First-principles data

formula, space group, system, method, electronic density of states near the Fermi level (within about 0.2 eV) [states/eV per atom]
AgAsBiI, Pm, pressure: 1.5 GPa, DFT (PBEsol), 0.258